Calculated properties

Conduction electrons in SrMg3Si2 (C2/m, monoclinic) was studied in HSE06+SOC, where its thermopower at 600 K for a doping level of 1e+18 cm⁻³ equals 25 uV/K, its thermopower at 600 K for a doping level of 1e+19 cm⁻³ equals 26 uV/K, its thermopower at 600 K for a doping level of 1e+20 cm⁻³ equals 27 uV/K and its thermopower at 600 K for a doping level of 1e+21 cm⁻³ equals 46 uV/K.